First-principles data

Compound, Space group, System, Method, Electron band mass [m0]
RbKAuP, P21/m, -, MVS, 0.35
indium gallium aluminum phosphide InGaAlP₃, P3m1, -, r2SCAN, 0.14
SnMgSSe, -, sheet, vdW-DF-cx, 0.21
Ag₅S₂Cl, C2/m, -, HSE06, 0.29
sodium tin molybdenum nitride Na₂SnMoN₄, I-4, -, PBEsol, 0.50
Cu3NbSeTe3, R3m, -, PBEsol, 0.96
Ca2CN2H2, P-3m1, on the lattice of Sr2CN2H2, rev-vdW-DF2, 0.95
lead tin magnesium selenide Pb₂SnMg₂Se₅, I4mm, -, r2SCAN, 0.16
C₆H₁₀Cl₄N₄Pt, P-1, -, rVV10, 2.51
Li4Bi2Al2Se3S5, P1, -, PBEsol, 0.54
Zn₂SSe, R3m, under 1.5 GPa, PBEsol+D3, 0.14
Sn₂Au₄Ba₂SeS₅Te₂, P1, same cell size and shape as Ba₂Ag₄Sn₂SeS₅Te₂, PBEsol, 0.35